First-principles data

Within r²SCAN, a Si dangling bond (backed by two Si and one Ge) with added OH near the interface of HfO2/SiO2 on Si0.5Ge0.5(001) strained to Si (0.6 Å into the Si0.5Ge0.5 from interface 1, the upper (001) face of Si0.5Ge0.5 against SiO2) (remark: one site in one model; the site was built around H, so may be tight; a lower structure may be missing; its depth differs with its charge; not checked against measurements) is found to have a binding energy (positive if bound) relative to a free OH radical (charge 0 before and after) of 4.72 eV, a binding energy (positive if bound) relative to a free OH radical (Fermi level at the VBM of Si0.5Ge0.5) of 4.72 eV, a binding energy (positive if bound) relative to a free OH radical (Fermi level at mid-gap of Si0.5Ge0.5) of 4.60 eV and a binding energy (positive if bound) relative to a free OH radical (Fermi level at the CBM of Si0.5Ge0.5) of 4.40 eV.